Simulation summary

We ran PBEsol on r²SCAN+rVV10 geometries on a shorted capacitor of polar (Pca21) Hf0.5Zr0.5O2 (111) between Rh(111) electrodes (6 cation planes thick, ordered alloy, fcc Rh strained to fit the film, abrupt single-domain model, polarization counted from cubic fluorite, with 1/2 O removed and 1/2 N added for each outermost cation at its top interface, polarized toward the top interface) (remark: not checked against measurements; includes any change in the interface's reconstruction) and found that its energy change from the stoichiometric interface (relative to O2 and N2 at 0 K, uncorrected) is 2.13 eV per O replaced.
We ran DFT-LDA on perovskite BaZrO3:Y,F (1 Y_Zr + 1 F_O per 8 f.u.) (lowest arrangement found, stress-free, space group Cm, pseudocubic axes a ≤ b ≤ c, single domain at 0 K and fixed strain) (remark: the same calculation in r2SCAN+rVV10 missed its lab check; the cell is polar, so this may be a frozen ferroelectric's response) and found that its Tr(ε_static)/3 is 43.3, its εs along a is 46.9, its static εr along b is 41.5 and its static dielectric constant along c is 41.5.
We ran DFT (PBEsol) on Si at the coherent interface of Ir(111) with Ru(0001) (one solute atom per 0.77 nm², matched at 1:1 surface cells, rotated by 0°, Ru strained by 0.5% and 0.5%) (remark: the same calculation in r2SCAN missed its lab check; an idealized interface, with no sites tried inside the Ru; the conductor would break within itself first) and found that its Rice-Wang ΔW_sep per solute, solute retained on the cleaved Ru surface (< 0 embrittling) is -0.59 eV.
We ran rev-vdW-DF2 on the dissociation of SiCl2F* into SiCl2* and F* on the Si-terminated HfSi(210) surface (lattice parameters b < c < a) (remark: not checked against measurements) and found that its reaction energy with each species adsorbed separately is 0.00 eV.
When the product complex of the gas-phase ligand exchange MoF5 + SiH2Cl2 → MoHF4 + SiHCl2F (doublet) is calculated with PW6B95-D3(BJ)//ωB97X-D3(BJ) (remark: not checked against measurements), the ΔH(298 K) relative to separated reactants is -75.5 kJ mol⁻¹.
When the N primary knock-on atom (PKA) in gallium nitride GaN (P6_3mc) (wurtzite structure, bonded to 4 Ga, 192-atom cell at 0 K, kicked about 3° off [11-20], 38° from pointing at a bonded neighbour, on a line that passes 0.2 Å from the N atom 3.2 Å ahead, one trajectory after a recoil of 15.7 eV) is calculated with PBEsol on r²SCAN geometries (remark: not checked against measurements), the excess energy of the relaxed damaged cell over the undamaged cell is 6.75 eV.
We ran r²SCAN+rVV10 on an N atom (bonded to N and O) of intact adsorbed N2O on bare (101) surface of anatase TiO2 (coverage 0.86 per nm²) and found that its N–N bond length is 1.13 angstrom, its bond distance R(N–O) is 1.17 angstrom and its z coordinate relative to the highest non-hydrogen atom of the slab without adsorbate is 1.9 angstrom.
When MgZnO2 (Pmc2₁) with 6.25% Mo substitution for Mg (1.3×10²¹ cm⁻³) (ordered alloy, periodic array of neutral dopants, at the undoped r2SCAN lattice, site symmetry 1, no spin-orbit coupling) is calculated with TASK on r²SCAN geometries (remark: not checked against measurements; another form is close in energy, and other methods may prefer it; its carriers are neither clearly free nor bound), the calculated mean energy of the second-lowest majority-spin Mo d level in the gap above the valence band edge is 2.78 eV, the calculated bottom of the second-lowest majority-spin Mo d level in the gap (above the valence band edge) is 2.78 eV, the calculated top of the second-lowest majority-spin Mo d level in the gap (above the valence band edge) is 2.78 eV, the filling of the second-lowest majority-spin Mo d level in the gap is 100 % and the share on Mo of the second-lowest majority-spin Mo d level in the gap is 77 %.
When C on Si's site next to Ge on Si's site in 4H-SiC (P63mc) (4H polytype, charge 0, on the Si site with 4 C at 1.89 to 1.90 Å and the Si site with 4 C at 1.88 to 1.89 Å, atom: Ge with 4 C at 1.94 to 2.00 Å, part of the defect) is calculated with PBEsol ΔSCF on r²SCAN geometries (remark: such values missed their lab check), the Ge 2p binding energy minus that of germanium substituting for silicon in charge state 0 is -0.03 eV.
We ran DFT (PBEsol) on AlN (wurtzite), Ca content 16.7% and Ge content 16.7% of cation sites (stress-free, one quasi-random Al32Ca8Ge8N48 cell, uniform polarization reversal through the layered hexagonal structure) (remark: not checked against measurements) and found that its activation barrier for ferroelectric switching is 250.4 meV per formula unit, its end-point energy difference of the switching path (final minus initial) at fixed dopant arrangement is -9.3 meV per formula unit and its Ps along c (ΔP/2) is 125.2 μC cm⁻².
We ran DFT (r2SCAN) on a defect pair of a substitutional C impurity at the N site and a substitutional Mg impurity at the B site (C_{N}–Mg_{B}) in h-BN (at the measured lattice, charge 0) (remark: such values missed their lab check) and found that its initial-state N 1s BE shift vs. pristine bulk (one atom at 1.9 Å from the defect center, lower-valued of 2 distinct environments there) is -1.61 eV, its initial-state N 1s core-level binding energy shift relative to the pristine crystal for an atom 1.9 Å from the defect center (higher value of 2 inequivalent site types at that distance) is -1.30 eV, its initial-state chemical shift of the N 1s binding energy with respect to the defect-free host, averaged over 2 atoms located 2.8 Å from the center of the defect is -0.30 eV, its initial-state chemical shift of the nitrogen 1s binding energy for one atom 3.1 Å from the centre of the defect, referenced to the perfect lattice is 1.23 eV, its initial-state chemical shift of the nitrogen 1s binding energy for one atom 3.3 Å from the centre of the defect, referenced to the perfect lattice is 0.20 eV and its initial-state chemical shift of the nitrogen 1s binding energy for one atom 3.4 Å from the centre of the defect, referenced to the perfect lattice is 0.17 eV.
When the cobalt impurity atom on the (0001) facet of Ru (P6_3/mmc) (unreconstructed, with the A step (close-packed, with a square microfacet), on the vicinal (01-19) surface with terraces 10.5 Å wide on average, between A and B steps in turn, one Co per 8.1 Å of step, with Co as an adatom on the terrace, in an hcp hollow) is calculated with RPBE on rescaled PBEsol geometries, the atomic magnetic moment of cobalt is 1.7 μ_B.